We ran CAM-B3LYP on SrAlGaS2Se2 (Ama2, #40) (remark: doubtful: it includes the strain energy of another functional's geometry) and found that its ΔH_mix relative to SrGa2S2Se2 (Cccm) and SrAl2S2Se2 (Cccm) is 1.479 meV atom⁻¹.